Simulation summary

With rev-vdW-DF2, we obtain for H(ads) on the Cu (111) facet (weakest-bound H at 9.9 atoms/nm² (5/cell), most stable site, others still adsorbed) a H vib. freq. (fixed host, min. of 3 modes) of 767 cm⁻¹, a H vibrational frequency (second highest of three modes, frozen lattice) of 777 cm⁻¹ and a H vibrational frequency (highest of three modes, frozen lattice) of 1076 cm⁻¹.